Calculated properties

FeSi2 in P4/mmm, dilute Os solute by r2SCAN → osmium heat of solution -0.38 eV, solution energy of Os at the solubility limit 1.06 eV, relaxation volume of the Os solute 8.3 Å^3
Hf₂GaN in P6₃/mmc, Os at infinite dilution by r2SCAN → osmium heat of solution 0.42 eV, solution energy of Os at the solubility limit 1.33 eV, relaxation volume of the Os solute -0.6 Å^3
Nb₅B₆ in Cmmm, Os at infinite dilution by r2SCAN → osmium heat of solution 0.99 eV, solution energy of Os at the solubility limit 1.06 eV, relaxation volume of the Os solute -4.0 Å^3
FeCo₂B in Pnma, Os at infinite dilution by r2SCAN → osmium heat of solution 0.28 eV, solution energy of Os at the solubility limit 0.28 eV, relaxation volume of the Os solute 3.4 Å^3
Hf5ZrN5 in C2/m, dilute Os solute by r2SCAN → osmium heat of solution 2.85 eV, solution energy of Os at the solubility limit 4.03 eV, relaxation volume of the Os solute -5.6 Å^3
Hf₂Ti₂N₃ in C2/m, Os at infinite dilution by r2SCAN → osmium heat of solution 2.71 eV, solution energy of Os at the solubility limit 3.80 eV, relaxation volume of the Os solute -1.9 Å^3
ScHf₅N₄ in C2/m, Os at infinite dilution by r2SCAN → osmium heat of solution 2.32 eV, solution energy of Os at the solubility limit 3.75 eV, relaxation volume of the Os solute -7.4 Å^3
Hf₃ZrN₂ in C2/m, Os at infinite dilution by r2SCAN → osmium heat of solution 1.63 eV, solution energy of Os at the solubility limit 3.05 eV, relaxation volume of the Os solute 18.2 Å^3
Ta₅Ru₆Rh in Immm, Os at infinite dilution by r2SCAN → osmium heat of solution -0.29 eV, solution energy of Os at the solubility limit -0.05 eV, relaxation volume of the Os solute 0.4 Å^3
Ti3InC2 in P63/mmc, dilute Os solute by r2SCAN → osmium heat of solution 0.72 eV, solution energy of Os at the solubility limit 0.96 eV, relaxation volume of the Os solute -3.9 Å^3
Ti₂GeSi₃ in Pmmn, Os at infinite dilution by r2SCAN → osmium heat of solution 0.29 eV, solution energy of Os at the solubility limit 1.63 eV, relaxation volume of the Os solute 2.5 Å^3